DFT results

When an O atom (bonded to 4 Al at 1.78 to 2.15 Å; 2.4 Å from the defect's centre; 4.9 Å into the amorphous Al2O3 from the interface at the Ga face (0001) of Al0.25Ga0.75N) at an O vacancy (charge 0; 3.9 Å into the amorphous Al2O3 from the interface at the N face (000-1) of Al0.25Ga0.75N) in a stack of Al₂O₃/Al₀.₂₅Ga₀.₇₅N(0001) stack is calculated with HSE06 (remark: one small model of the interface; the glass has partly ordered), the ground-state IAO charge of O is -0.87 e.